Co₅Sr₆O₁₅ (space group C2, no. 5) / r²SCAN+U shifted to the HSE06 gap / refractive index at long wavelengths: 2.24 / electronic permittivity: 5.01 / refractive index at 589 nm: 2.42 / birefringence at long wavelengths: 0.272 / birefringence at 589 nm: 0.377 / onset of direct absorption at 1 per μm: 2.44 eV
Ag3Cl3F2 (space group Cm) / r²SCAN shifted to the HSE06 gap / refractive index at long wavelengths: 4.83 / electronic permittivity: 23.3 / refractive index at 589 nm: 1.11 / birefringence at long wavelengths: 2.707 / birefringence at 589 nm: 0.121 / onset of direct absorption at 1 per μm: 0.41 eV
CoP₄O₁₁ (cobalt ultraphosphate) (space group P2₁/c, no. 14) / r²SCAN+U shifted to the HSE06 gap / refractive index at long wavelengths: 1.57 / electronic permittivity: 2.47 / refractive index at 589 nm: 1.58 / birefringence at long wavelengths: 0.023 / birefringence at 589 nm: 0.024 / Abbe number: 74
Cr₂O₅P (space group C2/c, no. 15) / r²SCAN+U shifted to the HSE06 gap / refractive index at long wavelengths: 1.94 / electronic permittivity: 3.76 / refractive index at 589 nm: 2.03 / birefringence at long wavelengths: 0.134 / birefringence at 589 nm: 0.244 / onset of direct absorption at 1 per μm: 2.62 eV